Computed values

rhombohedral Zn₃Al₄Ga (space group R3̄m) was studied in DFT (PBEsol), where its V/N equals 15.6 Å^3/atom.